First-principles data

2H-BaMnO$_3$ in P6$_3$/mmc by r²SCAN+U → formation energy -2.5 eV/atom
tetragonal Mg$_5$Ag$_2$Sb$_4$ in P$\bar{4}$2m by r²SCAN → formation energy -0.4 eV/atom
orthorhombic Zn$_2$SiS$_2$ in Pmn2$_1$ by r²SCAN → formation energy -0.8 eV/atom
Ba2Ge in P-62m by r²SCAN → formation energy -0.6 eV/atom
rhombohedral BaZnOTe in R3m by rev-vdW-DF2 → formation energy -1.7 eV/atom
cubic Rb$_2$LiSbF$_6$ in Fm$\bar{3}$m by rev-vdW-DF2 → formation energy -2.7 eV/atom
monoclinic Cs$_5$SnP$_3$ in P2$_1$/c by r²SCAN → formation energy -0.5 eV/atom
tetragonal Sr$_3$Ag$_{10}$S$_2$F$_4$ in I4/mmm by r²SCAN → formation energy -1.6 eV/atom